crystal, space group, case, theory, remark, result
FeCo3Al2, P4/mmm, -, DFT-r2SCAN, -, shear modulus 124 GPa; Young's modulus 306 GPa
NaAgGaAlO4, Pc, (101) slab, DFT-r2SCAN, -, surface energy 1.15 J/m2
Sr2CaMg4Be2N6, Cm, (010) surface, DFT-r2SCAN, -, surface energy 1.41 J/m2
NiSeS, Pmn21, (012) surface, r2SCAN+rVV10, may be polar, surface energy 0.70 J/m2
Li5V4O12F, P21/c, -, DFT-HSE06, -, computed band gap 4.04 eV
LiIrO4, Cmmm, -, DFT-r2SCAN, -, formation energy -0.98 eV/atom
Cd7P2O4S6F4, P-4, -, r2SCAN+rVV10, -, volume 19.7 Å³/atom
Na2Ca9Sn3O4, Cmmm, -, r2SCAN+rVV10, -, computed band gap 0.00 eV
Ga2Al3Sb5, Imm2, -, r2SCAN+rVV10, -, formation energy -0.22 eV/atom
HgTiTeO6, Pna21, -, DFT-r2SCAN, -, density 7.16 g/cm³; energy above competing phases 0 meV/atom; cohesive energy 4.38 eV/atom
Ca15Hf2Ti13Tc2O48, P1, (010) surface, DFT-r2SCAN, may be polar, surface energy 1.17 J/m2
LuPt5Si, P4/mmm, -, DFT-r2SCAN, -, density 17.31 g/cm³; energy above competing phases -25 meV/atom; cohesive energy 6.36 eV/atom; states at Fermi level 0.26 per eV per atom
LiBaSb, P63/mmc, (10-12) surface, r2SCAN+rVV10, -, surface energy 0.68 J/m2
Hg4Ti2Te3S, P-3m1, -, DFT-r2SCAN, -, volume 26.6 Å³/atom
YFeGe2, P21/m, -, DFT-r2SCAN, -, volume 18.3 Å³/atom
WIr6, P63/m, -, DFT-r2SCAN, -, bulk modulus 374 GPa